Computed values

| Crystal | Symmetry | Method | Density [g/cm³] | Energy above competing phases [meV/atom] | Cohesive energy [eV/atom] |
|---|---|---|---|---|---|
| Ga2 Mg1 N4 Si1 | I4̄2m | DFT (r2SCAN) | 4.70 | 29 | 4.88 |